DFT results

crystal  symmetry  case  method  volume [Å³/atom]
Nb₂CoIrSi₂  No. 115  2 + 2 superlattice  PET-OMat-S (machine-learned potential)  16.3
Sr₆SnSiO₂  No. 123  2 + 2 superlattice  DFT-r2SCAN  26.4
MgCdY₆Al₄  No. 123  2 + 2 superlattice  HISS  24.4
Co₂Cu₂NiAg  No. 38  1 + 1 superlattice  PET-OMat-S (machine-learned potential)  12.4
Sc2Ti2GaGe  P4mm  1 + 1 superlattice  DFT-r2SCAN  18.9
Zn₄S₂TeSe  No. 82  1 + 1 superlattice  PET-OMat-S (machine-learned potential)  23.2
HfTiIr2  Pmma  4 + 4 superlattice  DFT-PBEsol  15.8
Na₂Cu₂BrClI₂  No. 156  2 + 2 superlattice  DFT-r2SCAN  29.8